Simulation summary

CaCrF5 (C2/m)
functional: WC
maximum site-projected spin moment: 2.717 μB

ordered In₀.₅Al₀.₅N (Pm, no. 6), Si on the N site (site 3 of 8), 1 in 16
functional: MS2
net spin magnetic moment per cell: 1 μB
maximum site-projected spin moment: 0.196 μB

L12 MnNi₃(311) surface (Pm3̄m, no. 221), 5.3 Å film
functional: HSE06
remark: doubtful: it includes the strain energy of another functional's geometry
surface energy γ: 2.00 J/m^2

Ba₄Au₂O (I4/mmm, no. 139)
functional: GGA-PBEsol
formation enthalpy: -1.11 eV per atom